First-principles data

1. tetragonal Ni₂VSe₄ (P4̄2m, tetragonal): r2SCAN+rVV10 d(log moment)/d(log volume) 0.67, bulk modulus B 23.4 GPa
2. Co3P2 (P-4m2): DFT (r2SCAN) d(log moment)/d(log volume) 22.7, bulk modulus B 215 GPa
3. NiPtAu2 (P4mm): DFT (r2SCAN) d(log moment)/d(log volume) 1.09, bulk modulus B 180 GPa
4. monoclinic La₈Co₂C (C2/m, monoclinic): DFT (r2SCAN) d(log moment)/d(log volume) 3.62, bulk modulus B 20.3 GPa